Calculated properties

Compound, Space group, System, Method, Remark, γ_surf [J/m²]
tetragonal DyNbO4(0 0 1) surface, -, -, DFT (r2SCAN), -, 1.0
Sr3Fe2O5(1 1 0) surface, Immm, -, DFT (r2SCAN), -, 0.9
CdSn2As2(01-15) surface, R-3m, -, DFT (r2SCAN), -, 0.4
CaPd3Sn2(1 1 -3) surface, C2/m, -, DFT (r2SCAN), -, 0.9
B35 FeGe(10-10) surface, -, -, DFT (r2SCAN), -, 1.3
ZrRhAs(1 1 0) surface, F-43m, -, DFT (r2SCAN), -, 1.8
La4N3(01-18) surface, R-3m, -, r²SCAN+rVV10, -, 0.8
ZrCoGa5(1 1 3) surface, P4/mmm, NSP calculation, DFT (PBEsol), -, 1.3
CsMo6Te7(11-20) surface, R-3, -, RPBE, -, 0.1
ordered Mg0.6Hg0.4Se(2 0 -1) surface, C2, -, r²SCAN+rVV10, -, 0.6
Dy3Ni2B2N3(1 1 2) surface, I4/mmm, NSP calculation, DFT (r2SCAN), -, 1.5
Sr2SiS4(1 0 1) surface, P2_1, -, r²SCAN+rVV10, -, 0.6
MnNi14Al, P4/mmm, (001) surface, DFT (r2SCAN), -, 2.4
NiNb2O6(1 0 0) surface, P4_2/mnm, -, r²SCAN+U+rVV10, -, 1.3
SrBi2Nb2O9(1 1 0) surface, Cmc2_1, "same orientation, cut at a different position", DFT (r2SCAN), -, 1.0
NaYO2(10-17) surface, R-3m, -, DFT (r2SCAN), -, 0.9
BaPtZn, P63/mmc, (11-24) surface, DFT (r2SCAN), -, 0.7
CuGa5Se8(1 0 0) surface, C2, -, r²SCAN+rVV10, -, 0.6
Cd2Ge2As3P, C2, (100) surface, r²SCAN+rVV10, -, 0.8
Li2AuSn, F-43m, (110) surface, DFT (r2SCAN), -, 0.8
Sr3MgSi2O8(3 1 0) surface, C2/c, -, DFT (r2SCAN), -, 1.1
La3As4(6 1 1) surface, I-43d, -, DFT (r2SCAN), perhaps lowered by a distortion, 0.5
NaTlBi4, Cmcm, (120) surface, r²SCAN+rVV10, -, 0.4
tulameenite (FePt2Cu), -, (2 1 2) surface, DFT (r2SCAN), -, 2.0